RaCrF6 (C2/m) by r2SCAN + SOC -> magnetic anisotropy constant 0.049 MJ/m³, magnetic anisotropy energy 0.036 meV per magnetic atom, spin magnetisation 0.20 T
BiMg$_2$S (R$\bar{3}$m, #166) by DFT (r2SCAN) -> mean interband ε2 from 800 to 2500 nm 1.1
Ga$_6$Mg$_2$Sn (Imm2, #44) by DFT (r2SCAN) -> interband ε2 (0.5 eV) 111, interband ε2 (0.75 eV) 83, interband ε2 (1 eV) 63, interband ε2 (1.25 eV) 48, interband ε2 (1.5 eV) 46, interband ε2 (2 eV) 33
Ge$_3$Pt$_4$Sr$_2$Ti (P$\bar{4}$m2, #115) by DFT (r2SCAN) -> plasma frequency 2.90 eV, rms Fermi velocity 3.95 ×10⁵ m/s, resistivity times mean free path 25.2 ×10⁻¹⁶ Ω m², lowest plasma frequency 1.40 eV, highest plasma frequency 3.42 eV, resistivity times mean free path along best axis 18.9 ×10⁻¹⁶ Ω m²
CsCmS$_2$ (R$\bar{3}$m, #166) by hybrid DFT (HSE06) -> theoretical band gap 2.9 eV
FeNa$_3$S$_3$ (P2$_1$/c, #14) by DFT (r2SCAN) -> shear modulus 13.6 GPa, Young's modulus 35.4 GPa, Poisson ratio 0.30, density 2.40 g/cm³, hydrostatic bulk modulus 29.0 GPa, universal anisotropy index 0.56
Cs$_4$ErLa$_3$S$_8$ (R$\bar{3}$m, #166) by r2SCAN+rVV10 -> volume 31 Å³ per atom
Ca$_2$PdZn$_2$ (Immm, #71) by DFT (r2SCAN) -> theoretical band gap 0.0 eV
CaP5 (P21/m) by DFT (r2SCAN) -> formation energy -0.5 eV per atom
NaCaGeBr5 (C2/c, monoclinic) by r2SCAN+rVV10 shifted to the HSE06 gap -> refractive index at long wavelengths 1.93, electronic permittivity 3.72, refractive index at 589 nm 2.00, birefringence at long wavelengths 0.095, birefringence at 589 nm 0.120, Abbe number 17
As$_3$PPd$_4$Sr$_2$ (P$\bar{4}$m2, #115) by DFT (r2SCAN) -> mean Bader basin volume (Sr) 18.0 Å³, mean Bader basin volume (Pd) 19.5 Å³, mean Bader basin volume (As) 20.8 Å³, mean Bader basin volume (P) 19.1 Å³
BaCoGd$_2$O$_5$ (Immm, #71) by r2SCAN+U -> gap slope with pressure -28.9 meV/GPa, theoretical gap slope with log volume 3.97 eV, theoretical least direct gap slope with log volume 3.97 eV, log moment slope with log volume 0.03, hydrostatic bulk modulus 137 GPa
Tl2BaTiS4 (Pmn21) by r2SCAN+rVV10 -> mean Bader charge (Tl) 0.58 e, mean Bader charge (Ba) 1.52 e, mean Bader charge (Ti) 1.79 e, mean Bader charge (S) -1.12 e
BaIr$_2$Si$_2$ (Fddd, #70) by DFT (r2SCAN) -> states at the Fermi level per eV per atom of its element (Ba 5d) 0.40, states at the Fermi level per eV per atom of its element (Ir 5d) 0.68, states at the Fermi level per eV per atom of its element (Si 3p) 0.26
As$_2$Hf$_4$PSb (P$\bar{6}$m2, #187) by DFT (r2SCAN) -> unscreened plasma energy of free electrons 2.67 eV, least unscreened plasma energy over polarisations 1.96 eV, lowest plasmon 19.08 eV, plasmonic quality −ε1/ε2 at 633 nm 0.27, sunlight absorbed by an opaque piece 44 %, daylight through a 10 nm film 30 %
LaNi4Ga6 (P-6m2) by DFT (r2SCAN) -> permittivity at 633 nm (ε1) -8.6, permittivity at 633 nm (ε2) 17
Rh$_2$SiY (Cmcm, #63) by DFT (r2SCAN) -> interband ε2 (3 eV) 12, interband ε2 (5 eV) 7.6
BaAgCrTe3 (P21/m) by r2SCAN+rVV10 -> electron mass (along b) 0.52 m_e, electron mass (along c) 0.68 m_e, electron mass (normal to the bc plane) 23 m_e
AsCrTe (Pca2$_1$, #29) by DFT (r2SCAN) -> electron mass (along c) 1.2 m_e, electron mass (along b) 1.2 m_e, electron mass (along a) 1.3 m_e
GeNi$_4$P$_2$Sr (P4/mmm, #123) by DFT (r2SCAN) -> mean Bader basin volume (Sr) 18.2 Å³, mean Bader basin volume (Ni) 12.5 Å³, mean Bader basin volume (Ge) 14.4 Å³, mean Bader basin volume (P) 20.9 Å³
RbGdTeSe (R3m) by r2SCAN+rVV10 -> energy above hull 13 meV/atom, cohesive energy 4.39 eV/atom, density 5.50 g/cm³, formation energy with spin-orbit coupling -1.804 eV/atom
Ge$_4$Pd$_7$Y$_3$ (C2/m, #12) by DFT (r2SCAN) -> mean Bader basin volume (Y) 14.9 Å³, mean Bader basin volume (Pd) 19.2 Å³, mean Bader basin volume (Ge) 17.3 Å³
Sr2Ca6IrPd (Fm-3m) by DFT (r2SCAN) -> net spin moment (with spin-orbit coupling) 1.37 μB per formula unit
NbAu3Zn2 (P4/mmm) by DFT (r2SCAN) -> electrons per atom (filled shells, Nb 4d) 4.4, band centre from the Fermi level (filled shells, Nb 4d) -2.26 eV, electrons per atom (filled shells, Au 5d) 9.7, band centre from the Fermi level (filled shells, Au 5d) -5.15 eV, electrons per atom (filled shells, Zn 3d) 10, band centre from the Fermi level (filled shells, Zn 3d) -7.84 eV
BiH$_3$Y$_2$ (C2/m, #12) by r2SCAN shifted to the HSE06 gap + SOC -> refractive index at 589 nm (at 13° from a) 3.33, refractive index at 589 nm (along b) 3.11, refractive index at 589 nm (at 11° from c) 4.13
O$_4$OsSc (P2$_1$/c, #14) by DFT (r2SCAN) -> sizes of spin moments (with spin-orbit coupling, Os) 1.13 μB
HfFe4B4 (P42/nmc) by DFT (r2SCAN) -> mean Bader basin volume (Hf) 11.9 Å³, mean Bader basin volume (Fe) 9.8 Å³, mean Bader basin volume (B) 8.0 Å³
CoU$_6$ (I4/mcm, #140) by DFT (r2SCAN) -> formation energy 0.0 eV per atom
In$_3$NpSc$_2$Se$_6$ (C2/m, #12) by r2SCAN+rVV10 -> nearest neighbours (Sc–Se) 2.72 Å, nearest neighbours (Np–Se) 2.89 Å, nearest neighbours (In–Se) 3.15 Å
P$_4$PdSr$_3$ (Immm, #71) by DFT (r2SCAN) -> shear modulus 30.8 GPa, Young's modulus 79.3 GPa, Poisson ratio 0.29, density 4.16 g/cm³, hydrostatic bulk modulus 61.2 GPa, universal anisotropy index 0.52
Ga$_3$TaZr$_4$ (I4/mcm, #140) by DFT (r2SCAN) -> states at the Fermi level 0.65 per eV per atom
Cu$_4$La$_2$MgSi$_3$ (P$\bar{4}$m2, #115) by DFT (r2SCAN) (remark: metallic, and in good metals electrons carry most of the heat) -> bulk over shear modulus 1.73, longitudinal sound speed 5.37 km/s, transverse sound speed 3.07 km/s, mean sound speed 3.41 km/s, Debye temperature 389 K, minimum lattice thermal conductivity 0.94 W/(m K)